Calculated properties

| formula | space group | theory | m<sub>e</sub>* [m0] |
|---|---|---|---|
| Na2HfO3 | C2/c | r2SCAN+D3(BJ) | 0.51 |
| In<sub>4</sub>GaP<sub>4</sub>As | Imm2 | PBEsol | 0.04 |
| Mg<sub>2</sub>Cd<sub>2</sub>Zn<sub>2</sub>Te<sub>5</sub>Se | C2 | PBEsol | 0.10 |
| Ba4H4At3Br | I4mm | optB86b-vdW | 0.51 |